Compound; Symmetry; Case; Theory; Remark; Result
HfAuIn; F-43m; -; r2SCAN with spin–orbit coupling; The undoped crystal's own electrons and holes change the coefficient by 10 μV/K or more up to 10¹⁹ per cm³ at 600 K and up to 10²⁰ at 900 K, and the second set's often at heavier doping and lower temperature too. Those values, of which some even have their sign reversed, hang on the gap, and on giving electrons and holes the same relaxation time. HSE06 gives these bands a gap of 0.51 eV; "undoped conductivity over relaxation time (300 K) 0.0013 ×10¹⁸ per Ω m s; undoped conductivity over relaxation time (600 K) 0.20 ×10¹⁸ per Ω m s; undoped conductivity over relaxation time (900 K) 1.3 ×10¹⁸ per Ω m s"
SrH2; P63/mmc; electrons; r2SCAN with spin–orbit coupling; -; "highest power factor over relaxation time (300 K) 11 ×10¹⁰ W/(m K² s); highest power factor over relaxation time (600 K) 31 ×10¹⁰ W/(m K² s); highest power factor over relaxation time (900 K) 55 ×10¹⁰ W/(m K² s)"
ordered Mg0.5Zn0.5Se; Pna2_1; T/K = 300; r2SCAN+rVV10; -; "lattice thermal conductivity within one 100 nm grain (a) 4.8 W/(m K); lattice thermal conductivity within one 100 nm grain (b) 5.0 W/(m K); lattice thermal conductivity within one 100 nm grain (c) 5.4 W/(m K)"
Nowotny–Juza lithium zinc nitride; -; -; r2SCAN with spin–orbit coupling; The undoped crystal's own electrons and holes change the coefficient by 10 μV/K or more up to 10¹⁸ per cm³ at 900 K, and the second set's often at heavier doping and lower temperature too. Those values hang on the gap, and on giving electrons and holes the same relaxation time. r2SCAN usually makes a gap too narrow. HSE06 gives these bands a gap of 1.90 eV; "undoped conductivity over relaxation time (600 K) 0.00026 ×10¹⁸ per Ω m s; undoped conductivity over relaxation time (900 K) 0.014 ×10¹⁸ per Ω m s"
MnRhAs; P-62m; -; r²SCAN; -; "thermal pressure at 300 K (a) 5.8 MPa/K; thermal pressure at 300 K (b) 5.8 MPa/K; thermal pressure at 300 K (c) 5.8 MPa/K"
CaVSbO6; P-31c; electrons; r2SCAN with spin–orbit coupling; -; "Seebeck coefficient at 300 K (doping 1e+18 per cm³) -586 μV/K; Seebeck coefficient at 300 K (doping 1e+19 per cm³) -389 μV/K; Seebeck coefficient at 300 K (doping 1e+20 per cm³) -202 μV/K; Seebeck coefficient at 300 K (doping 1e+21 per cm³) -49 μV/K"
Y3GaO6; Cmc2_1; conduction electrons; HSE06 with spin–orbit coupling; -; "Seebeck coefficient at 600 K (doping 1e+18 per cm³) -486 μV/K; Seebeck coefficient at 600 K (doping 1e+19 per cm³) -290 μV/K; Seebeck coefficient at 600 K (doping 1e+20 per cm³) -119 μV/K"
RhTaO4; I4_1md; T/K = 300; r²SCAN; -; "median free path (heat carriers) 89 nm; median speed (heat carriers) 2.9 km/s; median lifetime (heat carriers) 24 ps"
MgBr2; P-3m1; -; r2SCAN+rVV10; -; "mean on site force constant (Mg) 78 N/m; mean on site force constant (Br) 69 N/m"
BiCrWO6; P4_2nm; T/K = 300; r2SCAN+U; -; "median free path (heat carriers) 11 nm; median speed (heat carriers) 2.3 km/s; median lifetime (heat carriers) 4.7 ps"
PbTi3O7; P2_1/m; conduction electrons; HSE06 with spin–orbit coupling; -; "Seebeck coefficient at 900 K (doping 1e+18 per cm³) -803 μV/K; Seebeck coefficient at 900 K (doping 1e+19 per cm³) -604 μV/K; Seebeck coefficient at 900 K (doping 1e+20 per cm³) -406 μV/K; Seebeck coefficient at 900 K (doping 1e+21 per cm³) -209 μV/K"
barium ditelluride; I4/mcm; -; r2SCAN+rVV10; -; "vibrational free energy (50 K) 14 meV/atom; vibrational free energy (100 K) 5 meV/atom; vibrational free energy (200 K) -30 meV/atom; vibrational free energy (298 K) -76 meV/atom; vibrational free energy (600 K) -262 meV/atom; vibrational free energy (1000 K) -569 meV/atom"